crystal, space group, functional, volume [Å³ per atom]
LiMnP, "P4/nmm, tetragonal", DFT (r2SCAN), 15.8